[DFT (PBEsol)] LiInPI (R3m), at 1 GPa: calculated band gap = 0.53 eV